* V_O near the a-Hf0.5Zr0.5O2/a-SiO2 interface, 1.2 Å into the amorphous Hf0.5Zr0.5O2 from interface 1, total charge 0, reaction: the O vacancy + H2 → 2 H on its cations: r2SCAN meta-GGA (remark: one path at one site in one model; the H2 is bound to the site; not checked against measurements) energy of the transition state relative to the neutral site alone and H2 in the gas 0.59 eV, energy of the final state relative to the neutral site alone and H2 in the gas -1.31 eV